| Formula | Symmetry | Case | Method | Remark | Result |
|---|---|---|---|---|---|
| BaYAgSSe2 | Cmcm | Bi substituting for Se, 1 in 12 | DFT-r2SCAN | - | net spin moment of the cell 1 μB; largest spin moment on one atom 0.273 μB |
| Ba3Sb2P | P-62m | Sn(Sb) center, 25% Sn substitution | PBEsol+D3 | doubtful: the moment doesn't fit the electron count, so bands are partly filled on this k-mesh | net spin moment of the cell 0.849 μB; largest spin moment on one atom 0.114 μB |
| K3PtH5 | P4/mbm | Fe substituting for Pt, 1 in 4 | DFT-PBEsol | doubtful: the cell isn't fully relaxed | net spin moment of the cell 2 μB; largest spin moment on one atom 1.976 μB |
| CsRbTeF6 | P3 | neutral F vacancy (4-fold site), 27-atom cell | DFT-PBEsol | - | net spin moment of the cell 1 μB; largest spin moment on one atom 0.221 μB |
| RbNa2AuO2 | Pnnm | Ca substituting for Na, 1 in 16 | DFT-r2SCAN | doubtful | net spin moment of the cell 0.000 μB; largest spin moment on one atom 0.000 μB |
| ordered In0.25Ga0.75Sb | Pm | neutral V(Sb) center (site 1 of 4), 32 atoms per supercell | DFT-r2SCAN | doubtful: the moment doesn't fit the electron count, so bands are partly filled on this k-mesh | net spin moment of the cell 0.750 μB; largest spin moment on one atom 0.150 μB |
| Ca2RuAgO6 | R3 | neutral Ru vacancy, 40-atom cell | DFT-PBEsol | doubtful: the moment doesn't fit the electron count, so bands are partly filled on this k-mesh | net spin moment of the cell 1.49 μB; largest spin moment on one atom 0.237 μB |
| cubic GaN | - | Cr(Ga) center, 12.5% Cr substitution | DFT-PBEsol | - | net spin moment of the cell 2.984 μB; largest spin moment on one atom 2.312 μB |
| orthorhombic KNbO3 | - | neutral F(i) center, 30 atoms per supercell | DFT-r2SCAN | - | net spin moment of the cell 1 μB; largest spin moment on one atom 0.523 μB |
| delafossite CuInO2 | R-3m | Mn(Cu) center, substituted fraction x = 1/7 | DFT-r2SCAN | doubtful: the moment doesn't fit the electron count, so bands are partly filled on this k-mesh | net spin moment of the cell 4.729 μB; largest spin moment on one atom 4.258 μB |
| 2H-BaNiO3 | P63/mmc | Cd substituting for Ni, 1 in 6 | LDA+U | - | net spin moment of the cell 1.998 μB; largest spin moment on one atom 0.224 μB |
| Cu6MnWSe8 | P-4m2 | Bi(Se) center (next to 3 Cu and 1 Mn), substituted fraction x = 1/16 | DFT-PBEsol | - | net spin moment of the cell 5 μB; largest spin moment on one atom 2.853 μB |
| Hf3PtS8 | C2/m | Bi(S) center (site 3 of 4), substituted fraction x = 1/24 | DFT (LDA) | doubtful: the k-mesh, or the interpolation on it, may be too coarse | net spin moment of the cell 0.333 μB; largest spin moment on one atom 0.056 μB |
| Sr2La2O5 | Cmce | Hf(La) center, substituted fraction x = 1/8 | optB88-vdW | - | net spin moment of the cell 1 μB; largest spin moment on one atom 0.318 μB |
| InAl2As3 | Cmc2_1 | neutral V(As) center (next to 3 Al and 1 In), 36 atoms per supercell | r²SCAN+D3(BJ)-ATM | - | net spin moment of the cell 1 μB; largest spin moment on one atom 0.103 μB |
| Cs2Al2P2O9 | P-1 | neutral V(P) center, 45 atoms per supercell | DFT-r2SCAN | - | net spin moment of the cell 1 μB; largest spin moment on one atom 0.580 μB |
| La2MoO5 | I4/m | Sb substituting for Mo, 1 in 4 | r²SCAN+rVV10 | - | net spin moment of the cell 1 μB; largest spin moment on one atom 0.213 μB |
| tetragonal LaVO4 | I4_1/amd | Au(V) center, substituted fraction x = 1/6 | vdW-DF-C09 | - | net spin moment of the cell 2 μB; largest spin moment on one atom 0.445 μB |
| CuB2SnO6 | P-1 | S(O) center (site 1 of 3), substituted fraction x = 1/18 | r²SCAN+rVV10 | - | net spin moment of the cell 3 μB; largest spin moment on one atom 0.728 μB |
| CsF2 | I4/mmm | neutral V(F) center (5-fold site), 30 atoms per supercell | EV93 | - | net spin moment of the cell 1.001 μB; largest spin moment on one atom 0.474 μB |
| Ca4PBr5 | C2/m | Ge(P) center, substituted fraction x = 1/4 | BLYP+D3 | - | net spin moment of the cell 1 μB; largest spin moment on one atom 0.445 μB |
| ScPS4 | - | Pb(Sc) center in a sheet, substituted fraction x = 1/6 | r²SCAN+rVV10 | - | net spin moment of the cell 1 μB; largest spin moment on one atom 0.133 μB |
| BN | F-43m | C substituting for N, 1 in 27 | DFT-PBEsol | doubtful: the moment doesn't fit the electron count, so bands are partly filled on this k-mesh | net spin moment of the cell 0.706 μB; largest spin moment on one atom 0.115 μB |
| SrCa2TeO6 | R-3 | neutral Sr vacancy, 40-atom cell | DFT-PBEsol | - | net spin moment of the cell 2 μB; largest spin moment on one atom 0.263 μB |
| CaCuO2 | P4/mmm | Fe substituting for Ca, 1 in 8 | HSE03 | doubtful: the k-mesh, or the interpolation on it, may be too coarse | net spin moment of the cell 1.997 μB |
| CaVF4 | I4_1md | Br(F) center (next to 1 Ca and 2 V), substituted fraction x = 1/16 | r²SCAN+rVV10 | - | net spin moment of the cell 12 μB; largest spin moment on one atom 2.435 μB |
| Gd2Ge2O7 | P1 | neutral V(Gd) center (site 1 of 4), 44 atoms per supercell | DFT-r2SCAN | - | net spin moment of the cell 48 μB; largest spin moment on one atom 6.756 μB |
| pyrite-type MgSe2 | - | I(Se) center, substituted fraction x = 1/16 | DFT (LDA) | - | net spin moment of the cell 1 μB; largest spin moment on one atom 0.526 μB |
| NaSr4B3N6 | Im-3m | neutral V(Sr) center, 28 atoms per supercell | DFT-r2SCAN | - | net spin moment of the cell 1.997 μB; largest spin moment on one atom 0.116 μB |
| 3R-CuGaO2 | - | Mn(Cu) center, 7.69% Mn substitution | r²SCAN+rVV10 | - | net spin moment of the cell 4.074 μB; largest spin moment on one atom 3.626 μB |
| SrSbAsO6 | P312 | neutral As(i) center, 27 atoms per supercell | DFT-PBEsol | - | net spin moment of the cell 1 μB; largest spin moment on one atom 0.134 μB |
| La4Y2O9 | Cm | neutral V(La) center (site 1 of 4), 30 atoms per supercell | DFT-r2SCAN | - | net spin moment of the cell 3 μB; largest spin moment on one atom 0.691 μB |